Computed values

compound; space group; case; functional; remark; result
Ga2AlB2N5; Imm2; at 2 GPa; rVV10; without LO-TO splitting; highest phonon wavenumber at q = 0 (without LO–TO splitting) 974 cm-1
VZrS3Se; No. 8; -; optPBE-vdW; -; "D(E) averaged from about 0.2 eV below to about 0.2 eV above E_F 0.486 states/eV per atom; spin polarisation in the vicinity of the Fermi level 93.70 %; maximum atom-resolved spin moment 1.095 μB"
MgSe; No. 160; [1-100] axis strained uniaxially by -1.6%; DFT-PBEsol; -; "energy difference ΔE with respect to the unstrained lattice 0.875 meV per atom; uniaxial tensile stress (negative in compression) -0.645 GPa"
Pb3SnO6; R-3; -; DFT-HSE06; -; calculated E_g 1.68 eV
Mg2CuGaSe4; No. 121; [110] axis strained uniaxially by +1.6%; DFT-r2SCAN; -; mean lateral strain ε_lat -0.486 %
YZrInGa; No. 99; -; SevenNet-l3i5 (machine-learned potential); -; "Voigt–Reuss–Hill shear modulus 24.20 GPa; VRH Young's modulus 66.13 GPa; elastic stiffness constant C11 104.7 GPa; elastic stiffness constant C12 61.40 GPa; elastic stiffness constant C13 76.00 GPa; elastic stiffness constant C33 109.9 GPa"
MoBr6; R-3; at 8 GPa; r²SCAN+rVV10; without LO-TO splitting; highest phonon wavenumber at q = 0 (without LO–TO splitting) 261 cm-1
MgCd3B8; No. 191; -; BEEF-vdW; -; E_f 0.39 eV per atom
SnGe; C2/m; -; PET-OMat-S (machine-learned potential); without LO-TO splitting; highest phonon wavenumber at q = 0 (without LO–TO splitting) 248 cm-1
SrBi2Ga2O7; No. 155; -; DFT-PBEsol; -; calculated lowest direct bandgap 3.224 eV
Cd2Hg2ZnSe5; No. 160; -; optB86b-vdW; doubtful: it includes the strain energy of another functional's geometry; E_f -0.39 eV per atom
Ta2GaSi; No. 160; -; AM05; -; "D(E) averaged from about 0.2 eV below to about 0.2 eV above E_F 0.619 states/eV per atom; average electron speed at the Fermi level 3.826 10⁵ m/s"